Simulation summary

Calculations on Fe1 In1 Ir1 O6 (#163) with r2SCAN+U yield an energy separation to the next valence band of the same spin of 0.01 eV.